Simulation summary

quartz (silica) [P3221], H(i)-Ga(Si), net spin 0 μB at charge 0 and 1 μB at charge -1; r2SCAN (remark: it has rearranged away from the named sites; one charge is never the lowest (negative U); one vibration describes it poorly; such values missed their lab check); Huang–Rhys factor on the q = 0 potential energy surface, starting from the q = -1 structure: 73; effective harmonic phonon energy of the q = 0 potential energy curve in the 0/-1 configuration coordinate diagram: 33 meV; effective harmonic phonon energy of the q = -1 potential energy curve in the 0/-1 configuration coordinate diagram: 31 meV; 0 K emission peak width (FWHM) for capture of a VBM hole by the -1 charge state: 0.59 eV